Calculated properties

Calculations on trigonal Al3CuSc2 in P3m1 with PET-OMAD-S (machine-learned potential) yield a shear modulus (Hill average) of 55.78 GPa, a Young's modulus (Hill average) of 136.2 GPa, an elastic constant C11 of 172.7 GPa, an elastic constant C12 of 56.88 GPa, an elastic constant C13 of 50.11 GPa and an elastic constant C33 of 99.61 GPa.
Calculations on rhombohedral AuK2Rb3Sb2 in R-3m with PET-OMAD-S (machine-learned potential) yield a shear modulus (Hill average) of 7.60 GPa, a Young's modulus (Hill average) of 19.69 GPa, an elastic constant C11 of 30.38 GPa, an elastic constant C12 of 11.82 GPa, an elastic constant C13 of 5.59 GPa and an elastic constant C33 of 37.34 GPa.
Calculations on tetragonal AgCdS4Sb in I-4 (same cell size and shape as AgCdPS4) with DFT-PBEsol yield a shear modulus (Hill average) of 10.13 GPa, a Young's modulus (Hill average) of 27.68 GPa, an elastic constant C11 of 49.09 GPa, an elastic constant C12 of 22.44 GPa and an elastic constant C13 of 32.59 GPa.
With SevenNet-0 (machine-learned potential), we obtain for monoclinic ordered Cd0.5Hg0.25Zn0.25S in Cm a shear modulus (Hill average) of 17.09 GPa, a Young's modulus (Hill average) of 46.34 GPa, a highest zone-centre vibration of the computed cell of 282.1 cm⁻¹, an energy relative to the Pm order with 62% unlike pairs of -2.860 meV/atom, a Poisson's ratio (Hill average) of 0.356 and a longitudinal speed of sound in a polycrystal of 3.846 km/s.
Calculations on rhombohedral Cl6Cu2InTl in R-3 with PET-OMat-S (machine-learned potential) yield a shear modulus (Hill average) of 5.33 GPa, a Young's modulus (Hill average) of 14.61 GPa, an elastic constant C11 of 36.65 GPa, an elastic constant C12 of 18.76 GPa, an elastic constant C13 of 13.73 GPa and an elastic constant C33 of 18.16 GPa.
With HISS, we obtain for cubic AlHf3 in Pm-3n a shear modulus (Hill average) of 62.80 GPa, a Young's modulus (Hill average) of 158.0 GPa, an elastic constant C11 of 207.6 GPa, an elastic constant C12 of 59.63 GPa, an elastic constant C44 of 56.28 GPa and a Poisson's ratio (Hill average) of 0.258.
Calculations on monoclinic C3Cr2Hf2 in C2/m with PET-OMat-S (machine-learned potential) yield a shear modulus (Hill average) of 135.8 GPa, a Young's modulus (Hill average) of 339.7 GPa, a Poisson's ratio (Hill average) of 0.251, a longitudinal speed of sound in a polycrystal of 6.349 km/s, a transverse speed of sound in a polycrystal of 3.661 km/s and an elastic Debye temperature of 534.0 K.
Calculations on LiMgAl4 in F-43m with MACE-MPA-0 (machine-learned potential) yield a shear modulus (Hill average) of 24.42 GPa, a Young's modulus (Hill average) of 63.22 GPa, an elastic constant C11 of 77.40 GPa, an elastic constant C12 of 38.28 GPa, an elastic constant C44 of 28.32 GPa and a Poisson's ratio (Hill average) of 0.295.
Calculations on monoclinic ordered GaP0.4As0.4Sb0.2 in C2 with GFN1-xTB (tight binding) yield a shear modulus (Hill average) of 30.49 GPa, a Young's modulus (Hill average) of 78.50 GPa, a Poisson's ratio (Hill average) of 0.287, a Vickers hardness (empirical estimate) of 4.603 GPa, a longitudinal speed of sound in a polycrystal of 4.673 km/s and a transverse speed of sound in a polycrystal of 2.552 km/s.
With SevenNet-l3i5 (machine-learned potential), we obtain for orthorhombic Ag4Ni in Immm (same cell size and shape as AuAg4) a shear modulus (Hill average) of 25.04 GPa, a Young's modulus (Hill average) of 67.87 GPa, a Poisson's ratio (Hill average) of 0.355, a longitudinal speed of sound in a polycrystal of 3.521 km/s, a transverse speed of sound in a polycrystal of 1.668 km/s and an elastic Debye temperature of 212.9 K.
Calculations on monoclinic ordered AgAlS1.5Te0.5 in C2 with PET-MAD-S 1.6 (machine-learned potential) yield a shear modulus (Hill average) of 17.35 GPa, a Young's modulus (Hill average) of 47.16 GPa, a Poisson's ratio (Hill average) of 0.359, a longitudinal speed of sound in a polycrystal of 4.239 km/s, a transverse speed of sound in a polycrystal of 1.988 km/s and an elastic Debye temperature of 233.2 K.
With DFT-PBEsol, we obtain for tetragonal HfO4Sr2 in I4/mmm (at a pressure of 15 GPa) a shear modulus (Hill average) of 88.09 GPa, a Young's modulus (Hill average) of 229.8 GPa, an elastic constant C11 of 406.1 GPa, an elastic constant C12 of 77.39 GPa and an elastic constant C13 of 110.6 GPa.